Simulation summary

| crystal | symmetry | theory | electronic DOS in a window of about ±0.2 eV centered on the Fermi energy [states/eV per atom] |
|---|---|---|---|
| InB<sub>2</sub>Sb<sub>3</sub> | P3m1 | DFT (LDA) | 0.373 |